Calculated properties

Calculations on the (112) surface of ThTcGaH2 in Cmcm with RPBE yield an adsorption energy of whole N2 in RPBE of -0.66 eV.